Task: estimate the TASK result for N substituting for O near the SiO2/GaN interfaces on both polar faces (2.3 Å from the Ga-face GaN (0001) interface (interface 1) into the amorphous SiO2, bonded to 2 Si) (remark: one site in one model; one charge is only metastable; the same calculation in HSE06 missed its lab check).
Answer: +1/0 CTL relative to the GaN VBM -0.16 eV